First-principles data

Ge on Si's site near the interface of HfO2/SiO2 on Si(001), 1.2 Å into the amorphous SiO2 from interface 2, the first interface of SiO2 with HfO2, at a site bonded to 4 O / HSE (remark: one site in one model) / spin-only total magnetic moment of the supercell, charge state -2: 0.00 μ_B / nearest-neighbor distance of the Ge atom, to O, charge state -2: 1.816 angstrom / IAO charge of the Ge atom, charge state -2: 0.90 e
F on N's site with added H near the interface of Si3N4 on the polar faces of GaN, at a depth of 1.2 Å in GaN, measured from interface 1 between its Ga face (0001) and Si₃N₄ / HSE (remark: one site in one model; its rebonding leaves an atom further out short of a bond) / spin-only total magnetic moment of the supercell, charge state -1: 0.00 μ_B